transition-state theory with Eckart tunneling on PBE0-D3(BJ)//ωB97X-D3(BJ) gives the gas-phase protolysis NiCl2 + HCOOH → Ni(HCOO)Cl + HCl (remark: the same calculation in ωB97M-V missed its lab check on rates; overstated, as the saddle lies below the reactants) a log₁₀ of the rate coefficient in cm³ molecule⁻¹ s⁻¹ at 100 °C in the high-pressure limit of -10.7, a log₁₀ of the rate coefficient in cm³ molecule⁻¹ s⁻¹ at 200 °C in the high-pressure limit of -11.0, a log₁₀ of the rate coefficient in cm³ molecule⁻¹ s⁻¹ at 300 °C in the high-pressure limit of -11.3 and a log₁₀ of the rate coefficient in cm³ molecule⁻¹ s⁻¹ at 400 °C in the high-pressure limit of -11.5.

transition-state theory with Eckart tunneling on PW6B95-D3(BJ)//ωB97X-D3(BJ) gives RhCl(CO)2 + SiH2I2 → RhI(CO)2 + SiH2ClI (gas-phase ligand exchange) (remark: not checked against measurements; overstated, as the saddle lies below the reactants) a log₁₀ of the rate coefficient in cm³ molecule⁻¹ s⁻¹ at 100 °C in the high-pressure limit of -9.7, a log₁₀ of the rate coefficient in cm³ molecule⁻¹ s⁻¹ at 200 °C in the high-pressure limit of -9.8, a log₁₀ of the rate coefficient in cm³ molecule⁻¹ s⁻¹ at 300 °C in the high-pressure limit of -10.4 and a log₁₀ of the rate coefficient in cm³ molecule⁻¹ s⁻¹ at 400 °C in the high-pressure limit of -11.2.

transition-state theory with Eckart tunneling on PBE0-D3(BJ)//ωB97X-D3(BJ) gives NbBr5 + Al(CH3)3 → Nb(CH3)Br4 + Al(CH3)2Br (gas-phase ligand exchange) (remark: not checked against measurements; one step's saddle wasn't found in DFT; overstated, as the saddle lies below the reactants) a log₁₀ of the rate coefficient in cm³ molecule⁻¹ s⁻¹ at 100 °C in the high-pressure limit of -9.6, a log₁₀ of the rate coefficient in cm³ molecule⁻¹ s⁻¹ at 200 °C in the high-pressure limit of -10.2, a log₁₀ of the rate coefficient in cm³ molecule⁻¹ s⁻¹ at 300 °C in the high-pressure limit of -11.0 and a log₁₀ of the rate coefficient in cm³ molecule⁻¹ s⁻¹ at 400 °C in the high-pressure limit of -11.6.

transition-state theory with Eckart tunneling on PW6B95-D3(BJ)//ωB97X-D3(BJ) predicts that the gas-phase oxygen transfer Rh(acac) + N2O → RhO(acac) + N2 (acac: acetylacetonate) (remark: the same calculation in ωB97M-V missed its lab check on rates; a ground state's spin is unsure) has a log₁₀ of the rate coefficient in cm³ molecule⁻¹ s⁻¹ at 100 °C in the high-pressure limit of -19.4, a log₁₀ of the rate coefficient in cm³ molecule⁻¹ s⁻¹ at 200 °C in the high-pressure limit of -18.3, a log₁₀ of the rate coefficient in cm³ molecule⁻¹ s⁻¹ at 300 °C in the high-pressure limit of -17.5 and a log₁₀ of the rate coefficient in cm³ molecule⁻¹ s⁻¹ at 400 °C in the high-pressure limit of -16.9.